With RPA@r²SCAN, we obtain for tetragonal Al₄PtNi (space group P4/mmm, No. 123) an energy of mixing from PtAl2 and NiAl2 in the Fm-3m structure of 11.84 meV/atom.